* InGaAl3As5 (Cm), neutral point defect Cu_i, 30-site supercell, all Δμ = 0 relative to the elemental phases: optB88-vdW (remark: doubtful: it includes the strain energy of another functional's geometry) defect formation enthalpy ΔH_f 2.29 eV
* SrCu3Si2 (P63/mmc), (10-10) slab, thickness t = 10.4 Å: optPBE-vdW density of states within about 0.2 eV of the Fermi energy 0.354 states/eV per atom